1. reaction Cu(hfac)(vtms)(g) + 1/2 AlH3(N(CH3)3)(g) → Cu(s) + 1/2 AlH2(hfac)(g) + 1/2 Hhfac(g) + vtms(g) + 1/2 N(CH3)3(g), Hhfac: hexafluoroacetylacetone (enol), hfac: hexafluoroacetylacetonate, vtms: vinyltrimethylsilane, SiC5H12: ωB97M-V with measured sublimation enthalpies (remark: this method missed its lab check) reaction enthalpy ΔH at T = 298 K -0.54 eV
2. reaction Rh(C2H4)2(acac)(g) + 13/2 H2(g) → Rh(s) + 2 CO(g) + 7 CH4(g), acac: acetylacetonate: CCSD(T) with measured sublimation enthalpies reaction enthalpy ΔH at T = 298 K -5.21 eV
3. reaction MoCp2Cl2(g) + 2 CH3CH(CH3)OH(g) → Mo(s) + 2 CpH(g) + 2 CH3C(CH3)O(g) + 2 HCl(g): ωB97M(2) with measured sublimation enthalpies (remark: the same calculation in ωB97M-V missed its lab check) reaction enthalpy ΔH at T = 298 K 2.43 eV
4. reaction NiCp(NO)(g) → Ni(s) + 5/2 C2H2(g) + NO(g): ωB97M(2) with measured sublimation enthalpies (remark: the same calculation in ωB97M-V missed its lab check) reaction enthalpy ΔH at T = 298 K 5.94 eV